DFT results

[HSE06] wurtzite GaN (P63mc), Mn on Ga's site next to S on N's site, charge 0, spin 5/2, about Cs symmetry, nucleus: Mn with 3 N at 2.02 to 2.03 Å and 1 S at 2.33 Å, part of the defect and with the most spin (remark: transition-metal guests' couplings missed their lab check; the orbital term is left out, and may be large): ⁵⁵Mn principal hyperfine coupling constant of smallest magnitude = -66.1 MHz, principal value of A(⁵⁵Mn) with the second-largest magnitude = -66.6 MHz, ⁵⁵Mn hyperfine matrix eigenvalue with the largest absolute value = -76.4 MHz, core-polarization contribution to the ⁵⁵Mn isotropic hyperfine constant = -219 MHz